Formula; Symmetry; Theory; Result
CuY2Zn7; #115; DFT-r2SCAN; "field gradient Vzz (Y) 2.92 ×10²¹ V/m²; field gradient's asymmetry (Y) 0.17; field gradient Vzz (Cu) -1.20 ×10²¹ V/m²; field gradient's asymmetry (Cu) 0.00; quadrupole coupling size (Cu) 6.41 MHz; highest NQR line (Cu) 3.20 MHz"
Pu2Rb3Te6Tl; #12; r2SCAN+rVV10; "field gradient Vzz (Tl) -2.60 ×10²¹ V/m²; field gradient's asymmetry (Tl) 0.86"
CaLaPt10; Pmmm; DFT-r2SCAN; "field gradient Vzz (Ca) 3.33 ×10²¹ V/m²; field gradient's asymmetry (Ca) 0.00; quadrupole coupling size (Ca) 3.29 MHz; highest NQR line (Ca) 0.704 MHz; field gradient Vzz (La) 14.0 ×10²¹ V/m²; field gradient's asymmetry (La) 0.05"
Cs2Gd6N2Te7; #12; r2SCAN+rVV10; "field gradient Vzz (Cs) 6.41 ×10²¹ V/m²; field gradient's asymmetry (Cs) 0.35; quadrupole coupling size (Cs) 0.531 MHz; highest NQR line (Cs) 0.112 MHz; field gradient Vzz (N) 1.61 ×10²¹ V/m²; field gradient's asymmetry (N) 0.97"